{"compound": "orthorhombic PdVTe2", "space_group": "No. 53", "method": "r²SCAN+rVV10", "resistivity times mean free path along worst axis [×10⁻¹⁶ Ω m²]": 112}